TM predicts that Si substituting for P (site 2 of 2) in Hg2Ge2P3As in C2 (1 in 12) has a calculated highest occupied to lowest unoccupied eigenvalue gap of 0.000 eV.

DFT (r2SCAN) predicts that the (110) surface of CuAl5 in Pmmm (9.0 Å film) has an E_surf of 0.9 J/m^2.

r2SCAN+SOC predicts that Ca substituting for Zr (8-fold site) in D88 Zr5Si3 (5% Ca-doped) has a density of states N(E) averaged over approximately EF ± 0.4 eV of 0.509 states/eV per atom.

TASK gives a neutral vacant Mg site (4-fold site) in Mg2PdO4 in Imma (56-atom supercell) a total spin moment ms of the cell of 1.937 μB and a maximum atom-resolved spin moment of 0.479 μB.

rev-vdW-DF2 gives S substituting for Se (8-fold site) in Pd3Se2 in Cmcm (1 of 12 replaced) a density of states N(E) averaged over approximately EF ± 0.4 eV of 0.645 states/eV per atom.

MACE-MPA-0 (machine-learned potential) gives the (001) surface of KFeCl4 in P21/c (4.9 Å film) an E_surf of 0.1 J/m^2.

r2SCAN+D3(BJ)-ATM+SOC gives the (010) surface of MgSbSe2I in C2/m (8.1 Å film) (remark: doubtful: it includes the strain energy of another functional's geometry) an E_surf of 0.4 J/m^2.

r2SCAN+rVV10 predicts that Ag substituting for Zn in chalcopyrite ZnSnAs2 in I-42d (1 in 8) has a calculated highest occupied to lowest unoccupied eigenvalue gap of 0.000 eV.

DFT (r2SCAN) gives NaAu3TiTe4 in P-43m a calculated widest band gap in the vicinity of the Fermi level of 0.903 eV and a calculated highest occupied to lowest unoccupied eigenvalue gap of 0.903 eV.

PBEsol+D3(BJ) gives Sn substituting for As in B3As2Sb in I-4m2 (1 in 10) a calculated widest band gap in the vicinity of the Fermi level of 0.747 eV and a calculated highest occupied to lowest unoccupied eigenvalue gap of 0.000 eV.

DFT (PBEsol) gives a (100)-oriented SrLa4Te5 surface in I4/mmm (6.8 Å slab) a density of states N(E) averaged over approximately EF ± 0.2 eV of 0.539 states/eV per atom.

DFT (r2SCAN) predicts that Ge substituting for B in Ca3BPO3 in P63/mmc (1 in 6) has a substitution energy of 4.6 eV.